compound & case & theory & remark & shortest O-Zn bond length between adsorbate and surface [angstrom] & shortest H-bond distance r(H···F), adsorbate O-H donor [angstrom] & largest adsorption-induced change in C-O bond length [angstrom] & largest adsorption-induced change in O-H bond length [angstrom] \\
\hline
iPrOH adsorbed on fluorinated wurtzite ZnO(10-10), with 11.9 F per nm² & undissociated, 0.75 molecules/nm² & r²SCAN+rVV10 & the surface is metastable, as it has a lower form; a bond of the surface opens & 1.98 & 1.71 & 0.033 & 0.022 \\